Computed values

| Formula | Space group | Functional | N(EF) with SOC [per eV per atom] |
|---|---|---|---|
| Hf3CuAu2Al3 | P-62m | r²SCAN | 0.32 |